First-principles data

KNa2P (110) [Fm-3m], 10.1 Å film
functional: PBEsol
surface energy: 0.38 J/m²

Pb3CdTe4 [R-3m], (11-20) surface, 9.0 Å film
functional: PBEsol
surface energy: 0.28 J/m²

In3TiZr4 (100) [I4/mmm], 10.8 Å film
functional: PBEsol
surface energy: 1.56 J/m²

Ca6Mg2O (111) [Fm-3m], 11.7 Å film
functional: HSE06
remark: doubtful: it includes the strain energy of another functional's geometry
surface energy: 0.61 J/m²

CSi (010) [Amm2], 12.6 Å film
functional: LDA
remark: doubtful: it includes the strain energy of another functional's geometry
surface energy: 2.47 J/m²
lab value: CSi (hexagonal, P63mc): mean surface energy 3 J/m²

Bi2PtSe (11-20) [R-3m], 7.9 Å film
functional: PBEsol
surface energy: 0.64 J/m²

Co3Si (010) [Cmcm], 11.0 Å film
functional: r²SCAN
surface energy: 2.34 J/m²

FePd8 [I4/mmm], (110) surface, 11.6 Å film
functional: PBEsol
surface energy: 1.86 J/m²